Calculated properties

With r2SCAN ΔSCF on r2SCAN+rVV10 geometries, we obtain for a surface O atom (bonded to 2 Zr, and to Hf of the adsorbate; 0.1 Å above the adsorbate-free surface's top heavy atom) beside intact adsorbed HfCl4 on clean monoclinic ZrO$_2$(-111) surface (adsorbed at an areal density of 0.75/nm²) (remark: its lab check passed, but had no case like this; partly dissociated, with a bond stretched by over 18%) a binding energy E$_b$ of the oxygen 1s level with respect to the vacuum level of the surface without adsorbates (calibrated to one measured line) of 535.32 eV, an E$_B$(O 1s) − E$_B$(substrate O 1s) of 0.17 eV, an O 1s core-level shift excluding final-state screening, relative to the same line of the substrate of 0.04 eV and a relaxation contribution to the O 1s chemical shift with respect to the substrate peak of 0.13 eV.
With HSE06 ΔSCF on r2SCAN+rVV10 geometries, we obtain for a surface O atom (bonded to H and Si, and to In of the adsorbate; donating an H bond to O; level with the adsorbate-free surface's top heavy atom) beside intact adsorbed InEt3 on α-cristobalite SiO2(101) with 4.9 single silanols per nm² (coverage 0.61 per nm²) (remark: its lab check passed, but had no case like this) a binding energy E$_b$ of the oxygen 1s level with respect to the vacuum level of the surface without adsorbates (calibrated to one measured line) of 538.62 eV and an E$_B$(O 1s) − E$_B$(substrate O 1s) of 0.67 eV.